First-principles data

## orthorhombic ZrSn2 (Fddd)
Eliashberg theory (on r²SCAN's linear response, with PBEsol's spin-orbit correction) results
Sommerfeld coefficient γ (r2SCAN, SOC-corrected where applicable): 2.94 mJ/(mol K²)
anisotropic Eliashberg Tc with the r2SCAN functional (incl. SOC correction, if any): 0.0 K
electron-phonon coupling constant: 0.29
Tc (isotropic Migdal–Eliashberg): 0.0 K
λ⟨ω²⟩ (r2SCAN, with any SOC correction): 74 meV²
r2SCAN logarithmically averaged phonon energy ħω_log, with the spin-orbit coupling correction if any: 14.0 meV

## monoclinic Cu2SiS3
AMSET without the carriers' screening of phonons (r²SCAN's bands fitted to HSE06's, with spin-orbit coupling) results
μn at 600 K from AMSET: 82 cm² V⁻¹ s⁻¹
maximum n-type power factor at 600 K (AMSET): 5.9 μW/(cm K²)
thermoelectric power from AMSET for 10¹⁹ electrons/cm³ at 600 K: -256 μV/K
zT_max (n-type, 600 K, assumed κ_lat): 0.29
μe (AMSET, 600 K, second-best axis): 67 cm² V⁻¹ s⁻¹
Fröhlich scattering rate for electrons in the pristine material at 600 K: 39.3 per ps

## Mg2ZnBN3 (P63/mmc)
DFT (r2SCAN) results
LTC in the direction of easiest heat flow at room temperature from the phonon Boltzmann equation at the r2SCAN level: 38.89 W/(m K)

## AgInTeSe (I212121), temperature: 600, bands: hse06, carriers: electrons, doping: 19
perturbation theory (r²SCAN) results
AMSET input high-frequency relative permittivity: 9.1

## tetragonal Al2SiTe (I-42d)
DFT (r2SCAN) results
κL along c at room temperature (r2SCAN-BTE): 14.81 W/(m K)

## Ba3SrNb2O9 (P63/m)
DFT (r2SCAN) results
calculated bandgap: 4.12 eV

## monoclinic Sc2V3O8 (C2)
DFT (r2SCAN) results
mass per unit volume: 4.05 g/cm^3
formation energy ΔEcp relative to the most competing phases: 114 meV atom⁻¹
cohesive energy Ec: 6.46 eV per atom

## tetragonal Zr3GeO8 (I-42m)
DFT (r2SCAN) results
lattice thermal conductivity along the most conductive direction at room temperature (r2SCAN): 4.87 W/(m K)

## tetragonal ordered Mg0.25Zn0.75Te (I-42m)
hybrid DFT (HSE06) results
κ_lat (a axis, 300 K, HSE06 BTE): 12.80 W/(m K)
b-axis lattice thermal conductivity at room temperature (HSE06, phonon BTE): 12.80 W/(m K)
lattice thermal conductivity along the c axis at room temperature (BTE, HSE06): 12.25 W/(m K)
phonon mean free path at 50% cumulative lattice thermal conductivity at room temperature (BTE, HSE06): 386.3 nm
isotropic average of κl at room temperature in the absence of isotopic disorder (HSE06 Boltzmann transport calculation): 12.98 W/(m K)
four-phonon scattering fraction for heat-carrying phonons at room temperature (BTE, HSE06): 19.0 %

## tetragonal BaMg5Sn2 (P4/mmm)
DFT (r2SCAN) results
atomic volume: 28.6 Å³/atom

## monoclinic Ag2CdSiSe2S2 (C2)
r²SCAN+rVV10 results
calculated bandgap: 1.12 eV

## tetragonal Ga2TeSe2 (I41md), temperature: 900, bands: hse06, carriers: electrons, doping: 19
AMSET without the carriers' screening of phonons (r²SCAN's bands fitted to HSE06's, with spin-orbit coupling) results
thermoelectric power from AMSET for 10¹⁹ electrons/cm³ at 900 K: -453 μV/K
maximum n-type power factor at 900 K (AMSET): 17.2 μW/(cm K²)
peak n-type thermoelectric power factor S²σ at 900 K along the most favorable axis, from AMSET: 17.7 μW/(cm K²)
AMSET n-type PF_best/PF_worst at 900 K and the optimal doping for the best axis: 1.1
zT_max (n-type, 900 K, assumed κ_lat): 1.03

## monoclinic La2NiZrO6 (P21/c)
r²SCAN+U results
thermal-conductivity-weighted median phonon mean free path Λ50 at room temperature (Boltzmann transport, r2SCAN with Hubbard U): 46.5 nm
four-phonon scattering fraction for heat-carrying modes at room temperature from the Boltzmann transport equation with r2SCAN+U: 6.0 %

## orthorhombic TiRh2 (Cmmm), spin-orbit: if heavy
DFT (r2SCAN) results
line resistivity at 8 nm linewidth and 300 K (square cross-section, r2SCAN with any spin-orbit coupling correction): 21.5 uOhm cm

## monoclinic MnGeO3
Boltzmann equation in r²SCAN+U results
remark: without scattering by spins
κL,max/κL,min at room temperature from the r²SCAN+U phonon BTE: 1.70
lowest directional κL at room temperature (r2SCAN+U, phonon BTE): 4.47 W/(m K)
κl,avg (300 K, phonon BTE, r2SCAN+U): 5.53 W/(m K)
average κ_lat (r2SCAN+U, 300 K, grain size 20 nm): 2.57 W/(m K)

## triclinic Pd13Ge2 (P-1)
Meep, on r²SCAN results
wire-grid extinction ratio (ER) at λ = 248 nm: 19.9 dB
wire-grid transmittance T at λ = 248 nm: 43 %

## BaCa2MgSi2O8 (P-3)
hybrid DFT (HSE06) results
calculated minimum vertical gap between the valence and conduction bands: 7.06 eV
calculated Eg^SOC: 6.93 eV

## orthorhombic CaTi2SnO6 (Amm2)
Boltzmann equation in the hybrid HSE06 results
fractional contribution of the wave-like channel to κph at room temperature (BTE, HSE06 force constants): 10.25 %
max-to-min anisotropy ratio of the phonon thermal conductivity at room temperature from HSE06 BTE calculations: 2.14
smallest eigenvalue of κ_lat (HSE06, phonon BTE, T = 300 K): 2.97 W/(m K)
average phonon linewidth-to-frequency ratio at room temperature from the Boltzmann transport equation with HSE06: 2.63 %
average lattice thermal conductivity at room temperature (HSE06): 4.85 W/(m K)

## trigonal ordered Sc4.5Al1.5N (P-3m1)
DFT (r2SCAN) results
remark: the magnetic order is undecided
magnetization M: 0.13 μ_B/atom

## Ca2ZnGa3 (Cm)
DFT (r2SCAN) results
E_f: -0.55 eV per atom

## ZrSnO4 (Cmmm)
r²SCANh results
atomic volume: 12.4 Å³/atom

## Ag6Zn7 (I4/mmm)
DFT (r2SCAN) results
magnetization M: 0.00 μ_B/atom

## rhombohedral Ge3Te4 (R-3m), (01-18) surface plane
DFT (r2SCAN) results
surface energy: 0.16 J/m^2

## tetragonal AgGe4Te5 (I4/mmm)
DFT (r2SCAN) results
atomic volume: 26.0 Å³/atom

## orthorhombic CsLaZnTe3 (Cmcm)
G0W0@r²SCAN (with r²SCAN's spin-orbit coupling added) results
calculated smallest direct gap from G0W0 with spin-orbit coupling: 2.52 eV
calculated G₀W₀+SOC gap difference Eg(direct) − Eg(fundamental): 0.00 eV

## monoclinic KBaBO3 (C2/m), (101) surface plane
DFT (r2SCAN) results
surface energy: 0.53 J/m^2

## tetragonal BeSiSb2 (I-42d)
Boltzmann equation in r²SCAN results
relative coherence contribution to the lattice thermal conductivity at room temperature (BTE, r2SCAN): 0.25 %
lattice thermal conductivity anisotropy ratio κ_max/κ_min at room temperature (BTE, r2SCAN): 1.07
300 K lattice thermal conductivity (LTC) in the lowest-κ direction from r2SCAN Boltzmann transport calculations: 77.19 W/(m K)
mean phonon Γ/ω (r2SCAN, 300 K): 0.2 %
mean κ_lat at room temperature obtained by solving the phonon Boltzmann equation with r2SCAN force constants: 80.84 W/(m K)

## monoclinic La2PtSi2 (C2/m)
DFT (r2SCAN) results
magnetization M: 0.00 μ_B/atom

## tetragonal Sc4Mg3Cu (P4/mmm)
vdW-DF-cx results
calculated bandgap: 0.00 eV

## rhombohedral BaCa2(AsO4)2 (R-3m)
G0W0@r²SCAN (with r²SCAN's spin-orbit coupling added) results
calculated smallest direct gap from G0W0 with spin-orbit coupling: 7.00 eV
calculated G₀W₀+SOC gap difference Eg(direct) − Eg(fundamental): 0.00 eV

## cubic MgZr3 (Pm-3n), (221) surface plane
DFT (r2SCAN) results
surface energy: 1.59 J/m^2

## orthorhombic Ca2BiO4 (Pbam)
DFT (r2SCAN) results
B0: 112 GPa